Relaxed structures from a DFT study of these cases:
- bis(ethylcyclopentadienyl)ruthenium adsorbed on Si0.5Ge0.5(100), with OH on each dimer's Si and H on its Ge, on alternate sides of the row
- the reaction O-H* + Ru(EtCp)2 → O-Ru(EtCp)* + EtCpH (Ru(EtCp)2 = bis(ethylcyclopentadienyl)ruthenium) on Si0.5Ge0.5(100), with OH on each dimer's Si and H on its Ge, on alternate sides of the row
- the reaction Ge-H* + Ru(EtCp)2 → Ge-Ru(EtCp)* + EtCpH (Ru(EtCp)2 = bis(ethylcyclopentadienyl)ruthenium) on Si0.5Ge0.5(100), with OH on each dimer's Si and H on its Ge, on alternate sides of the row
- the reaction Ru(EtCp)2 → Ru(EtCp)* + EtCp* (with further changes of bonds, opening one of the surface's Si-Ge bonds; Ru(EtCp)2 = bis(ethylcyclopentadienyl)ruthenium) on Si0.5Ge0.5(100), with OH on each dimer's Si and H on its Ge, on alternate sides of the row

They can include metastable forms and reference structures, such as a clean host or a free molecule. Learned potentials proposed many of the starting structures, and made any amorphous part.

A slab (C14Ge28H42O4RuSi28), relaxed in r2SCAN+rVV10 with the first 32 atoms held:
117
Lattice="11.0667 0 0 0 11.0667 0 0 0 32.5" pbc="T T F"
H 3.598 0.842 6.015
H 9.121 0.841 6.006
H 4.704 1.916 6.021
H 10.257 1.954 6.036
H 0.807 3.582 6.037
H 6.372 3.599 6.017
H 1.93 4.685 6.029
H 7.483 4.721 6.046
H 9.133 6.326 6.044
H 3.584 6.371 6
H 4.724 7.488 6.036
H 10.237 7.505 6.044
H 0.831 9.102 6.049
H 6.342 9.119 6.042
H 1.928 10.234 6.017
H 7.467 10.225 6.018
Ge 2.767 0 6.959
Ge 8.3 0 6.959
Si 0 2.767 6.959
Ge 5.533 2.767 6.959
Ge 2.767 5.533 6.959
Si 8.3 5.533 6.959
Si 0 8.3 6.959
Si 5.533 8.3 6.959
Si 1.383 1.383 8.343
Ge 6.917 1.383 8.343
Si 4.15 4.15 8.343
Ge 9.683 4.15 8.343
Si 1.383 6.917 8.343
Si 6.917 6.917 8.343
Ge 4.15 9.683 8.343
Ge 9.683 9.683 8.343
Si 2.724 2.81 9.671
Si 0.048 5.517 9.702
Ge 5.538 5.53 9.724
Ge 2.758 8.274 9.744
Si 8.254 8.302 9.686
Si 5.545 11.049 9.715
Ge 0.003 0.041 9.761
Ge 8.331 2.742 9.788
Ge 4.118 1.394 10.986
Ge 9.655 6.899 10.987
Si 1.376 4.139 11.127
Si 6.936 4.162 11.071
Si 1.404 9.699 11.062
Si 9.717 1.397 11.22
Ge 4.167 6.913 11.224
Ge 6.892 9.655 11.163
Ge 5.527 2.784 12.38
Si 8.279 5.545 12.376
Ge 11.048 8.321 12.36
Si 2.776 11.064 12.36
Si 0.046 2.774 12.553
Ge 2.742 5.488 12.625
Ge 8.327 11.05 12.604
Si 5.533 8.294 12.654
Si 1.457 1.312 13.805
Ge 9.658 4.227 13.845
Ge 6.827 1.411 13.91
Si 6.979 6.829 13.88
Ge 1.281 6.977 13.926
Si 9.754 9.613 13.89
Si 4.085 9.778 13.85
Ge 4.234 4.088 13.991
Si 0.474 10.623 15.034
Si 5.02 0.453 15.142
Ge 7.822 3.262 15.126
Si 10.527 6.036 15.149
Ge 8.805 7.786 15.118
Ge 2.218 8.909 15.086
Ge 3.257 2.168 15.153
Si 6.129 5.015 15.167
H 2.814 2.496 16.592
H 8.228 2.917 16.569
H 8.409 8.158 16.559
H 5.045 8.558 16.55
H 2.553 8.652 16.561
O 0.147 11.021 16.623
O 5.574 0.075 16.651
O 10.871 5.515 16.685
H 10.665 0.732 16.762
O 5.947 5.258 16.786
H 5.525 6.068 17.105
H 11.012 6.201 17.346
H 5.011 10.644 17.269
H 3.272 6.821 17.631
C 5.065 8.175 17.56
C 4.128 7.249 18.132
H 0.18 9.013 18.131
H 1.939 10.683 18.079
H 1.206 7.602 18.405
H 6.907 9.111 18.417
C 6.064 8.45 18.547
H 4.193 0.93 18.778
C 0.425 8.227 18.847
H 4.188 4.256 19.013
H 10.592 7.626 19.01
C 2.497 10.545 18.994
Ru 4.112 9.083 19.302
C 3.69 0.174 19.363
C 4.547 6.947 19.466
C 5.744 7.693 19.713
C 4.409 4.522 20.048
C 2.138 9.664 20.064
H 5.49 4.453 20.177
H 2.824 5.979 20.242
C 0.915 8.807 20.17
C 3.911 5.936 20.363
H 6.304 7.684 20.637
H 0.113 9.41 20.613
H 3.935 3.786 20.7
C 4.081 10.792 20.659
H 1.116 8 20.881
C 3.124 9.824 21.09
H 4.945 0.059 21.212
H 4.123 6.188 21.406
H 3.138 9.291 22.029

A slab (C14Ge28H42O4RuSi28), relaxed in r2SCAN+rVV10 with the first 32 atoms held:
117
Lattice="11.0667 0 0 0 11.0667 0 0 0 32.5" pbc="T T F"
H 3.598 0.842 6.015
H 9.121 0.841 6.006
H 4.704 1.916 6.021
H 10.257 1.954 6.036
H 0.807 3.582 6.037
H 6.372 3.599 6.017
H 1.93 4.685 6.029
H 7.483 4.721 6.046
H 9.133 6.326 6.044
H 3.584 6.371 6
H 4.724 7.488 6.036
H 10.237 7.505 6.044
H 0.831 9.102 6.049
H 6.342 9.119 6.042
H 1.928 10.234 6.017
H 7.467 10.225 6.018
Ge 2.767 0 6.959
Ge 8.3 0 6.959
Si 0 2.767 6.959
Ge 5.533 2.767 6.959
Ge 2.767 5.533 6.959
Si 8.3 5.533 6.959
Si 0 8.3 6.959
Si 5.533 8.3 6.959
Si 1.383 1.383 8.343
Ge 6.917 1.383 8.343
Si 4.15 4.15 8.343
Ge 9.683 4.15 8.343
Si 1.383 6.917 8.343
Si 6.917 6.917 8.343
Ge 4.15 9.683 8.343
Ge 9.683 9.683 8.343
Si 2.721 2.81 9.678
Si 0.047 5.515 9.705
Ge 5.536 5.529 9.72
Ge 2.754 8.274 9.739
Si 8.259 8.302 9.69
Si 5.544 11.052 9.714
Ge 0.003 0.042 9.761
Ge 8.337 2.74 9.783
Ge 4.11 1.387 10.992
Ge 9.665 6.901 10.996
Si 1.363 4.133 11.14
Si 6.942 4.161 11.059
Si 1.395 9.69 11.058
Si 9.73 1.409 11.222
Ge 4.152 6.906 11.214
Ge 6.904 9.67 11.16
Ge 5.539 2.779 12.364
Si 8.288 5.534 12.369
Ge 11.062 8.314 12.382
Si 2.761 11.048 12.361
Ge 8.35 0.005 12.605
Si 0.042 2.773 12.593
Ge 2.715 5.495 12.629
Si 5.527 8.297 12.611
Si 1.456 1.283 13.834
Si 6.965 6.84 13.82
Si 4.082 9.748 13.82
Ge 6.854 1.435 13.914
Ge 9.647 4.247 13.889
Si 9.776 9.634 13.891
Ge 4.22 4.076 13.951
Ge 1.281 6.979 13.979
Si 5.031 0.425 15.072
Ge 3.302 2.138 15.12
Si 6.044 5.085 15.118
Ge 8.75 7.833 15.077
Ge 2.263 8.895 15.139
Si 0.477 10.604 15.108
Ge 7.766 3.329 15.156
Si 10.464 6.108 15.186
H 0.448 2.542 16.52
H 8.316 8.2 16.512
H 2.942 2.385 16.587
H 8.144 2.984 16.608
O 5.558 5.529 16.645
H 2.683 8.565 16.584
O 10.991 10.998 16.613
O 5.367 0.019 16.655
O 10.617 5.873 16.808
H 6.029 10.401 16.785
H 0.021 5.093 17.135
H 0.479 0.446 17.225
H 6.228 5.937 17.201
C 0.439 2.931 17.528
H 2.278 4.229 17.6
H 3.538 0.376 18.107
C 1.401 3.836 18.095
H 5.326 1.998 18.21
H 9.637 2.053 18.39
H 4.365 3.458 18.448
C 10.499 2.691 18.515
H 1.247 10.162 18.749
C 5.09 2.793 18.919
C 2.962 0.52 19.009
H 1.453 6.835 18.964
H 6.003 3.363 19.097
Ru 1.363 2.008 19.28
C 1.748 10.911 19.346
C 0.99 4.156 19.429
C 10.839 3.445 19.678
C 1.211 6.58 19.997
C 3.31 1.393 20.089
H 0.131 6.687 20.115
C 4.546 2.227 20.226
H 2.741 5.068 20.204
C 1.657 5.15 20.322
C 1.332 0.298 20.633
H 10.279 3.474 20.601
H 5.318 1.608 20.7
H 1.703 7.302 20.652
H 4.338 3.039 20.93
C 2.295 1.248 21.088
H 0.449 11.046 21.164
H 1.431 4.912 21.365
H 2.267 1.782 22.028

A slab (C14Ge28H42O4RuSi28), relaxed in r2SCAN+rVV10 with the first 32 atoms held:
117
Lattice="11.0667 0 0 0 11.0667 0 0 0 32.5" pbc="T T F"
H 3.598 0.842 6.015
H 9.121 0.841 6.006
H 4.704 1.916 6.021
H 10.257 1.954 6.036
H 0.807 3.582 6.037
H 6.372 3.599 6.017
H 1.93 4.685 6.029
H 7.483 4.721 6.046
H 9.133 6.326 6.044
H 3.584 6.371 6
H 4.724 7.488 6.036
H 10.237 7.505 6.044
H 0.831 9.102 6.049
H 6.342 9.119 6.042
H 1.928 10.234 6.017
H 7.467 10.225 6.018
Ge 2.767 0 6.959
Ge 8.3 0 6.959
Si 0 2.767 6.959
Ge 5.533 2.767 6.959
Ge 2.767 5.533 6.959
Si 8.3 5.533 6.959
Si 0 8.3 6.959
Si 5.533 8.3 6.959
Si 1.383 1.383 8.343
Ge 6.917 1.383 8.343
Si 4.15 4.15 8.343
Ge 9.683 4.15 8.343
Si 1.383 6.917 8.343
Si 6.917 6.917 8.343
Ge 4.15 9.683 8.343
Ge 9.683 9.683 8.343
Si 2.723 2.81 9.673
Si 0.045 5.518 9.703
Ge 5.536 5.53 9.723
Ge 2.755 8.275 9.742
Si 8.258 8.305 9.689
Si 5.549 11.05 9.713
Ge 0.001 0.039 9.762
Ge 8.333 2.738 9.787
Ge 4.12 1.39 10.981
Ge 9.664 6.907 10.993
Si 1.364 4.133 11.127
Si 6.935 4.158 11.065
Si 1.398 9.694 11.063
Si 9.715 1.391 11.225
Ge 4.165 6.917 11.22
Ge 6.906 9.67 11.166
Si 2.775 11.059 12.349
Ge 5.535 2.772 12.378
Si 8.276 5.548 12.361
Ge 11.056 8.321 12.385
Si 0.036 2.763 12.562
Ge 2.725 5.493 12.609
Si 5.54 8.309 12.634
Ge 8.343 11.054 12.638
Si 1.459 1.296 13.8
Ge 9.638 4.232 13.838
Si 6.991 6.856 13.847
Si 4.086 9.773 13.827
Ge 6.83 1.421 13.944
Ge 4.213 4.084 13.948
Ge 1.298 6.978 13.947
Si 9.777 9.612 13.931
Si 4.992 0.44 15.128
Ge 3.253 2.174 15.137
Ge 7.759 3.339 15.135
Si 6.045 5.107 15.113
Si 10.536 6.024 15.147
Ge 8.808 7.774 15.133
Ge 2.27 8.888 15.114
Si 0.511 10.625 15.078
H 2.701 8.542 16.548
O 0.191 0.189 16.567
H 2.818 2.516 16.575
H 8.156 3.011 16.589
O 5.697 5.654 16.642
H 8.4 8.137 16.569
O 10.936 5.565 16.693
O 5.317 10.963 16.657
H 8.68 0.207 16.935
H 10.577 4.723 16.989
H 6.059 0.279 17.139
H 5.094 5.118 17.164
H 10.801 10.716 17.243
H 0.394 8.517 17.515
H 10.54 1.996 17.939
C 8.488 0.113 17.995
H 7.053 9.454 18.104
H 1.913 10.776 18.246
H 9.253 3.013 18.568
C 0.117 8.624 18.555
C 7.615 10.224 18.61
C 9.907 2.164 18.814
H 9.596 7.069 18.782
H 3.292 8.739 18.82
C 9.039 0.96 19.018
C 10.21 7.833 19.233
H 4.1 10.233 19.288
C 1.933 10.377 19.262
Ru 9.624 9.928 19.394
C 0.734 9.514 19.498
C 3.234 9.6 19.488
H 0.357 3.361 19.793
H 1.901 0.169 19.938
C 10.758 2.528 20.023
C 7.618 10.478 20.014
C 8.495 0.51 20.264
H 0.3 1.676 20.331
H 3.297 9.234 20.515
C 10.21 8.228 20.604
C 0.115 9.263 20.764
H 7.063 9.925 20.757
H 10.141 2.825 20.873
H 8.709 0.933 21.233
H 9.579 7.823 21.381
H 0.359 9.768 21.687

A slab (C14Ge28H42O4RuSi28), relaxed in r2SCAN+rVV10 with the first 32 atoms held:
117
Lattice="11.0667 0 0 0 11.0667 0 0 0 32.5" pbc="T T F"
H 3.598 0.842 6.015
H 9.121 0.841 6.006
H 4.704 1.916 6.021
H 10.257 1.954 6.036
H 0.807 3.582 6.037
H 6.372 3.599 6.017
H 1.93 4.685 6.029
H 7.483 4.721 6.046
H 9.133 6.326 6.044
H 3.584 6.371 6
H 4.724 7.488 6.036
H 10.237 7.505 6.044
H 0.831 9.102 6.049
H 6.342 9.119 6.042
H 1.928 10.234 6.017
H 7.467 10.225 6.018
Ge 2.767 0 6.959
Ge 8.3 0 6.959
Si 0 2.767 6.959
Ge 5.533 2.767 6.959
Ge 2.767 5.533 6.959
Si 8.3 5.533 6.959
Si 0 8.3 6.959
Si 5.533 8.3 6.959
Si 1.383 1.383 8.343
Ge 6.917 1.383 8.343
Si 4.15 4.15 8.343
Ge 9.683 4.15 8.343
Si 1.383 6.917 8.343
Si 6.917 6.917 8.343
Ge 4.15 9.683 8.343
Ge 9.683 9.683 8.343
Si 2.723 2.808 9.674
Si 0.047 5.517 9.705
Ge 5.539 5.528 9.721
Ge 2.756 8.274 9.741
Si 8.257 8.305 9.689
Si 5.547 11.05 9.715
Ge 0 0.042 9.759
Ge 8.334 2.739 9.786
Ge 4.117 1.39 10.989
Ge 9.661 6.905 10.993
Si 1.366 4.131 11.131
Si 6.938 4.159 11.065
Si 1.397 9.696 11.054
Si 9.717 1.396 11.224
Ge 4.166 6.913 11.216
Ge 6.905 9.669 11.166
Ge 5.537 2.777 12.376
Si 8.281 5.543 12.367
Ge 11.057 8.325 12.374
Si 2.767 11.053 12.353
Si 0.036 2.765 12.572
Ge 2.733 5.488 12.61
Si 5.538 8.303 12.632
Ge 8.34 11.062 12.63
Si 1.453 1.29 13.811
Si 6.985 6.847 13.848
Si 4.081 9.763 13.824
Ge 6.833 1.43 13.938
Ge 9.638 4.23 13.855
Ge 1.298 6.979 13.929
Si 9.775 9.618 13.915
Ge 4.224 4.085 13.958
Si 5.003 0.425 15.112
Ge 3.259 2.167 15.128
Si 6.061 5.097 15.136
Si 10.537 6.031 15.138
Ge 8.807 7.78 15.112
Ge 2.263 8.883 15.118
Si 0.504 10.611 15.082
Ge 7.777 3.322 15.156
H 8.389 8.159 16.544
O 0.173 0.101 16.61
H 2.811 2.518 16.557
H 8.193 2.955 16.591
H 2.664 8.543 16.567
O 5.36 10.89 16.605
O 10.885 5.502 16.674
O 5.709 5.673 16.652
H 10.567 10.71 17.125
H 7.989 10.864 17.076
H 5.837 0.379 17.249
H 0.385 6.069 17.203
H 5.29 2.592 17.337
H 5.39 5.035 17.3
H 6.184 9.092 18.037
C 8.151 11.025 18.133
H 9.687 1.595 18.173
H 3.687 0.524 18.267
C 5.537 2.623 18.391
H 7.19 4.146 18.487
C 9.057 0.904 18.712
H 2.262 2.532 18.841
H 8.118 7.627 18.77
C 6.528 3.463 18.997
C 6.572 9.133 19.056
C 7.504 10.297 19.19
C 3.7 0.958 19.269
H 6.563 6.975 19.279
H 1.534 1.025 19.394
Ru 7.039 1.381 19.386
C 4.884 1.859 19.418
C 7.254 7.809 19.412
C 2.384 1.695 19.532
H 5.709 9.282 19.712
H 3.798 0.122 19.969
C 8.982 0.762 20.13
C 6.492 3.222 20.403
H 7.6 7.81 20.448
C 8.025 10.809 20.421
H 2.354 2.092 20.549
C 5.491 2.237 20.657
H 9.546 1.332 20.852
H 7.121 3.698 21.139
H 7.745 10.466 21.406
H 5.222 1.843 21.626

A slab (C14Ge28H42O4RuSi28), relaxed in r2SCAN+rVV10 with the first 32 atoms held:
117
Lattice="11.0667 0 0 0 11.0667 0 0 0 32.5" pbc="T T F"
H 3.598 0.842 6.015
H 9.121 0.841 6.006
H 4.704 1.916 6.021
H 10.257 1.954 6.036
H 0.807 3.582 6.037
H 6.372 3.599 6.017
H 1.93 4.685 6.029
H 7.483 4.721 6.046
H 9.133 6.326 6.044
H 3.584 6.371 6
H 4.724 7.488 6.036
H 10.237 7.505 6.044
H 0.831 9.102 6.049
H 6.342 9.119 6.042
H 1.928 10.234 6.017
H 7.467 10.225 6.018
Ge 2.767 0 6.959
Ge 8.3 0 6.959
Si 0 2.767 6.959
Ge 5.533 2.767 6.959
Ge 2.767 5.533 6.959
Si 8.3 5.533 6.959
Si 0 8.3 6.959
Si 5.533 8.3 6.959
Si 1.383 1.383 8.343
Ge 6.917 1.383 8.343
Si 4.15 4.15 8.343
Ge 9.683 4.15 8.343
Si 1.383 6.917 8.343
Si 6.917 6.917 8.343
Ge 4.15 9.683 8.343
Ge 9.683 9.683 8.343
Si 2.722 2.81 9.676
Si 0.048 5.518 9.702
Ge 5.536 5.529 9.723
Ge 2.753 8.274 9.74
Si 8.258 8.306 9.689
Si 5.547 11.052 9.713
Ge 0 0.042 9.763
Ge 8.333 2.739 9.785
Ge 4.117 1.389 10.987
Ge 9.668 6.907 10.99
Si 1.362 4.133 11.132
Si 6.94 4.159 11.065
Si 1.397 9.692 11.06
Si 9.718 1.401 11.225
Ge 4.156 6.911 11.217
Ge 6.905 9.673 11.162
Ge 5.54 2.772 12.377
Si 8.292 5.541 12.358
Ge 11.056 8.321 12.385
Si 2.773 11.051 12.353
Ge 8.339 0.001 12.627
Si 0.032 2.775 12.575
Ge 2.718 5.49 12.621
Si 5.532 8.304 12.617
Si 1.447 1.285 13.801
Si 6.981 6.846 13.813
Si 4.09 9.762 13.829
Ge 6.842 1.435 13.948
Ge 9.65 4.253 13.871
Si 9.762 9.617 13.915
Ge 4.222 4.082 13.954
Ge 1.287 6.978 13.963
Si 4.996 0.448 15.113
Ge 3.257 2.157 15.12
Si 6.055 5.115 15.118
Ge 8.761 7.799 15.109
Ge 2.265 8.893 15.12
Si 0.489 10.605 15.074
Ge 7.776 3.342 15.155
Si 10.497 6.083 15.186
H 8.322 8.17 16.535
H 2.854 2.45 16.578
H 8.201 2.994 16.594
H 2.99 5.097 16.591
O 5.7 5.755 16.594
H 2.66 8.573 16.573
O 0.019 11.056 16.604
O 5.285 0.076 16.709
O 10.717 5.753 16.786
H 5.982 10.505 16.886
H 0.674 0.47 17.119
H 0.531 5.529 17.114
H 5.247 5.202 17.259
H 5.966 2.879 17.604
C 2.774 5.203 17.646
H 1.352 3.51 18.059
H 3.964 7.008 18.226
H 7.252 5.301 18.344
C 1.903 4.366 18.42
C 3.289 6.217 18.515
C 5.608 3.009 18.615
H 4.117 1.359 18.797
H 8.73 3.399 19.056
Ru 3.905 4.247 19.248
C 4.633 2.188 19.255
C 7.226 4.933 19.37
H 9.389 4.961 19.546
C 6.082 3.986 19.554
C 8.564 4.264 19.702
C 1.883 4.877 19.755
C 2.74 6.021 19.821
H 7.077 5.805 20.013
C 4.489 2.652 20.597
H 1.319 4.458 20.574
H 8.586 3.918 20.738
C 5.378 3.756 20.778
H 3.98 7.316 20.945
H 2.292 7.776 20.91
C 2.964 6.914 21
H 3.824 2.242 21.342
H 5.519 4.321 21.688
C 2.738 6.239 22.346
H 3.374 5.358 22.448
H 1.701 5.917 22.46
H 2.961 6.923 23.166

A slab (C14Ge28H42O4RuSi28), relaxed in r2SCAN+rVV10 with the first 32 atoms held:
117
Lattice="11.0667 0 0 0 11.0667 0 0 0 32.5" pbc="T T F"
H 3.598 0.842 6.015
H 9.121 0.841 6.006
H 4.704 1.916 6.021
H 10.257 1.954 6.036
H 0.807 3.582 6.037
H 6.372 3.599 6.017
H 1.93 4.685 6.029
H 7.483 4.721 6.046
H 9.133 6.326 6.044
H 3.584 6.371 6
H 4.724 7.488 6.036
H 10.237 7.505 6.044
H 0.831 9.102 6.049
H 6.342 9.119 6.042
H 1.928 10.234 6.017
H 7.467 10.225 6.018
Ge 2.767 0 6.959
Ge 8.3 0 6.959
Si 0 2.767 6.959
Ge 5.533 2.767 6.959
Ge 2.767 5.533 6.959
Si 8.3 5.533 6.959
Si 0 8.3 6.959
Si 5.533 8.3 6.959
Si 1.383 1.383 8.343
Ge 6.917 1.383 8.343
Si 4.15 4.15 8.343
Ge 9.683 4.15 8.343
Si 1.383 6.917 8.343
Si 6.917 6.917 8.343
Ge 4.15 9.683 8.343
Ge 9.683 9.683 8.343
Si 2.722 2.809 9.676
Si 0.048 5.516 9.702
Ge 5.537 5.529 9.723
Ge 2.754 8.275 9.74
Si 8.257 8.306 9.689
Si 5.545 11.052 9.713
Ge 0.002 0.041 9.763
Ge 8.334 2.739 9.785
Ge 4.114 1.388 10.99
Ge 9.667 6.905 10.988
Si 1.362 4.132 11.133
Si 6.941 4.16 11.065
Si 1.399 9.693 11.06
Si 9.719 1.401 11.225
Ge 4.157 6.912 11.217
Ge 6.903 9.673 11.162
Ge 5.539 2.774 12.373
Si 8.292 5.542 12.361
Ge 11.059 8.318 12.379
Si 2.769 11.051 12.361
Ge 8.341 -0.001 12.624
Si 0.033 2.772 12.578
Ge 2.721 5.49 12.618
Si 5.531 8.306 12.621
Si 1.453 1.293 13.814
Si 6.981 6.85 13.817
Si 4.084 9.759 13.836
Ge 6.839 1.433 13.938
Ge 9.653 4.253 13.871
Si 9.771 9.62 13.905
Ge 4.22 4.079 13.95
Ge 1.289 6.977 13.958
Si 5.013 0.424 15.112
Ge 3.27 2.154 15.125
Ge 7.775 3.343 15.144
Si 6.05 5.116 15.112
Ge 8.765 7.805 15.105
Ge 2.259 8.888 15.128
Si 0.496 10.615 15.076
Si 10.498 6.089 15.181
H 8.342 8.175 16.536
O 0.128 0.108 16.6
H 2.855 2.477 16.568
H 8.194 2.986 16.585
H 2.946 5.114 16.63
O 5.692 5.739 16.596
H 2.654 8.557 16.578
O 5.372 10.924 16.632
O 10.718 5.787 16.79
H 0.514 5.49 17.106
H 5.815 0.463 17.233
H 5.233 5.177 17.248
H 10.688 10.575 17.154
H 5.834 2.822 17.403
C 2.757 5.176 17.693
H 1.311 3.493 18.066
H 7.293 5.051 18.239
H 4.016 6.917 18.323
C 5.533 2.862 18.442
C 1.884 4.325 18.449
H 3.956 1.269 18.585
C 3.327 6.131 18.594
H 8.725 3.109 18.971
C 4.548 2.033 19.067
Ru 3.906 4.106 19.209
C 7.249 4.676 19.262
C 6.082 3.754 19.425
H 9.408 4.66 19.456
C 8.568 3.981 19.61
C 1.92 4.768 19.808
H 7.109 5.549 19.907
C 2.814 5.882 19.906
C 4.476 2.412 20.442
H 8.575 3.642 20.648
H 1.371 4.322 20.623
C 5.413 3.469 20.657
C 3.106 6.703 21.122
H 4.135 7.067 21.056
H 2.467 7.595 21.098
H 3.822 1.979 21.183
H 5.607 3.967 21.596
C 2.892 5.966 22.437
H 3.488 5.052 22.467
H 1.846 5.687 22.571
H 3.177 6.592 23.284

A slab (Ge28H24O4Si28), relaxed in r2SCAN+rVV10 with the first 32 atoms held:
84
Lattice="11.0667 0 0 0 11.0667 0 0 0 32.5" pbc="T T F"
H 3.598 0.842 6.015
H 9.121 0.841 6.006
H 4.704 1.916 6.021
H 10.257 1.954 6.036
H 0.807 3.582 6.037
H 6.372 3.599 6.017
H 1.93 4.685 6.029
H 7.483 4.721 6.046
H 9.133 6.326 6.044
H 3.584 6.371 6
H 4.724 7.488 6.036
H 10.237 7.505 6.044
H 0.831 9.102 6.049
H 6.342 9.119 6.042
H 1.928 10.234 6.017
H 7.467 10.225 6.018
Ge 2.767 0 6.959
Ge 8.3 0 6.959
Si 0 2.767 6.959
Ge 5.533 2.767 6.959
Ge 2.767 5.533 6.959
Si 8.3 5.533 6.959
Si 0 8.3 6.959
Si 5.533 8.3 6.959
Si 1.383 1.383 8.343
Ge 6.917 1.383 8.343
Si 4.15 4.15 8.343
Ge 9.683 4.15 8.343
Si 1.383 6.917 8.343
Si 6.917 6.917 8.343
Ge 4.15 9.683 8.343
Ge 9.683 9.683 8.343
Si 2.722 2.808 9.675
Si 0.046 5.516 9.702
Ge 5.539 5.53 9.721
Ge 2.757 8.276 9.742
Si 8.255 8.305 9.689
Si 5.545 11.05 9.715
Ge 0.001 0.043 9.761
Ge 8.335 2.739 9.787
Ge 4.113 1.386 10.989
Ge 9.66 6.902 10.99
Si 1.362 4.13 11.13
Si 6.94 4.161 11.065
Si 1.401 9.7 11.058
Si 9.719 1.396 11.226
Ge 4.169 6.916 11.216
Ge 6.902 9.67 11.166
Ge 5.537 2.774 12.367
Si 8.282 5.542 12.372
Ge 11.054 8.325 12.364
Si 2.769 11.056 12.368
Si 0.035 2.765 12.577
Ge 2.729 5.49 12.6
Si 5.539 8.305 12.638
Ge 8.339 11.061 12.628
Si 1.454 1.298 13.827
Si 4.082 9.761 13.843
Ge 6.831 1.43 13.932
Ge 4.217 4.082 13.939
Ge 9.636 4.227 13.864
Si 6.99 6.851 13.851
Ge 1.296 6.981 13.916
Si 9.773 9.612 13.905
Si 5.004 0.435 15.115
Ge 3.267 2.175 15.139
Si 6.042 5.1 15.115
Si 10.547 6.031 15.137
Ge 8.814 7.778 15.121
Ge 2.251 8.881 15.118
Si 0.493 10.612 15.076
Ge 7.759 3.33 15.156
O 0.118 0.093 16.599
H 2.85 2.526 16.579
H 8.156 2.981 16.605
O 5.657 5.66 16.629
H 8.401 8.156 16.555
H 2.643 8.527 16.565
O 5.381 10.947 16.633
O 10.928 5.502 16.662
H 10.616 10.597 17.128
H 5.874 0.477 17.202
H 5.104 5.093 17.173
H 0.407 6.086 17.196

A slab (Ge28H24O4Si28), relaxed in r2SCAN+rVV10 with the first 32 atoms held:
84
Lattice="11.0667 0 0 0 11.0667 0 0 0 32.5" pbc="T T F"
H 3.598 0.842 6.015
H 9.121 0.841 6.006
H 4.704 1.916 6.021
H 10.257 1.954 6.036
H 0.807 3.582 6.037
H 6.372 3.599 6.017
H 1.93 4.685 6.029
H 7.483 4.721 6.046
H 9.133 6.326 6.044
H 3.584 6.371 6
H 4.724 7.488 6.036
H 10.237 7.505 6.044
H 0.831 9.102 6.049
H 6.342 9.119 6.042
H 1.928 10.234 6.017
H 7.467 10.225 6.018
Ge 2.767 0 6.959
Ge 8.3 0 6.959
Si 0 2.767 6.959
Ge 5.533 2.767 6.959
Ge 2.767 5.533 6.959
Si 8.3 5.533 6.959
Si 0 8.3 6.959
Si 5.533 8.3 6.959
Si 1.383 1.383 8.343
Ge 6.917 1.383 8.343
Si 4.15 4.15 8.343
Ge 9.683 4.15 8.343
Si 1.383 6.917 8.343
Si 6.917 6.917 8.343
Ge 4.15 9.683 8.343
Ge 9.683 9.683 8.343
Si 2.723 2.809 9.674
Si 0.047 5.517 9.702
Ge 5.537 5.53 9.722
Ge 2.755 8.276 9.742
Si 8.257 8.305 9.688
Si 5.547 11.05 9.714
Ge 0 0.041 9.762
Ge 8.333 2.738 9.786
Ge 4.116 1.388 10.988
Ge 9.662 6.904 10.989
Si 1.365 4.132 11.129
Si 6.936 4.158 11.064
Si 1.398 9.697 11.061
Si 9.717 1.396 11.226
Ge 4.165 6.917 11.218
Ge 6.904 9.67 11.165
Ge 5.536 2.773 12.376
Si 8.285 5.539 12.362
Ge 11.054 8.322 12.375
Si 2.773 11.053 12.36
Si 0.035 2.768 12.569
Ge 2.726 5.495 12.609
Si 5.538 8.308 12.632
Ge 8.336 11.063 12.631
Si 1.448 1.289 13.809
Si 6.981 6.838 13.836
Si 4.09 9.77 13.841
Ge 6.832 1.431 13.947
Ge 9.644 4.235 13.856
Ge 1.295 6.982 13.94
Si 9.769 9.614 13.915
Ge 4.217 4.085 13.95
Si 4.988 0.461 15.132
Ge 3.247 2.179 15.134
Si 6.049 5.081 15.123
Ge 8.789 7.782 15.115
Ge 2.264 8.887 15.123
Si 0.49 10.603 15.079
Ge 7.779 3.328 15.156
Si 10.522 6.055 15.153
H 8.359 8.145 16.549
H 2.812 2.515 16.575
H 8.184 2.989 16.601
O 5.557 5.515 16.646
H 2.662 8.546 16.57
O 11.062 11.048 16.6
O 5.285 0.092 16.722
O 10.8 5.694 16.746
H 0.471 5.111 16.941
H 6.016 10.564 16.905
H 0.641 0.43 17.152
H 6.22 5.899 17.226
